Calculated properties

DFT (PBEsol) run on GeO8Si2Zr (Cm, no. 8) finished: electron effective mass = 0.54 m_0
DFT (PBEsol) run on Al2Ga3InN6 (R3, no. 146), -3% equibiaxial strain in (11-20) finished: electron effective mass = 0.21 m_0
DFT (r2SCAN) run on MgPbSe2 (Pmc21, no. 26) finished: electron effective mass = 0.57 m_0
vdW-DF-C09 run on GeO4Sn (Cmmm, no. 65), +2.4% equibiaxial strain in (100) finished: electron effective mass = 0.14 m_0